Simulation summary

ScInAlN3 (space group P3m1), -1% biaxial strain in the (0001) plane by PBEsol → lattice strain perpendicular to the (0001) planes 0.452 %
ordered Ga0.75Al0.25As (space group P3m1, No. 156), (0001) in-plane biaxial strain of +1.5% by PBEsol → lattice strain perpendicular to the (0001) planes -0.634 %